First-principles data

When a free-standing (210) slab of antipolar orthorhombic (Pbca) ZrO<sub>2</sub> with 8 cation layers (indices defined for lattice constants 10.1, 5.3, 5.1 Å, nothing adsorbed) is calculated with r2SCAN+rVV10 (remark: this method missed its lab check), the change from the bulk in the spacing between cation layers 1 and 2 (counted from the surface, mean of both faces) is -17.8 %, the change from the bulk in the spacing between cation layers 2 and 3 (counted from the surface, mean of both faces) is 8.6 %, the change from the bulk in the spacing between cation layers 3 and 4 (counted from the surface, mean of both faces) is -5.5 % and the change from the bulk in the spacing between cation layers 4 and 5 (counted from the surface, mean of both faces) is 3.2 %.
When a Pca2_1 HfO<sub>2</sub> (101) slab in vacuum (8 cation layers) (polar along c, 1×2 lateral cell, O²⁻ excess on the positive face and equal deficit on the negative face, each 1 per 73 Å²) is calculated with r2SCAN+rVV10 (remark: not checked against measurements), the change from the bulk in the spacing between cation layers 1 and 2 (counted from the polarization's positive face) is -20.5 %, the change from the bulk in the spacing between cation layers 2 and 3 (counted from the polarization's positive face) is 9.6 %, the change from the bulk in the spacing between cation layers 3 and 4 (counted from the polarization's positive face) is -1.4 %, the change from the bulk in the spacing between cation layers 4 and 5 (counted from the polarization's positive face) is 0.2 %, the change from the bulk in the spacing between cation layers 5 and 6 (counted from the polarization's positive face) is -0.5 % and the change from the bulk in the spacing between cation layers 6 and 7 (counted from the polarization's positive face) is 3.8 %.
When a Pca2_1 Hf<sub>0.5</sub>Zr<sub>0.5</sub>O<sub>2</sub> (010) slab in vacuum (6 cation layers) (polar axis c, Hf and Zr in alternate planes, with 1 × (3 O replaced by 2 N) on each face per 27 Å² cell) is calculated with r2SCAN+rVV10 (remark: not checked against measurements), the change from the bulk in the spacing between cation layers 1 and 2 (counted from the face with the higher vacuum level) is -2.0 %, the change from the bulk in the spacing between cation layers 2 and 3 (counted from the face with the higher vacuum level) is -0.6 %, the change from the bulk in the spacing between cation layers 3 and 4 (counted from the face with the higher vacuum level) is -0.5 %, the change from the bulk in the spacing between cation layers 4 and 5 (counted from the face with the higher vacuum level) is -0.2 % and the change from the bulk in the spacing between cation layers 5 and 6 (counted from the face with the higher vacuum level) is -9.8 %.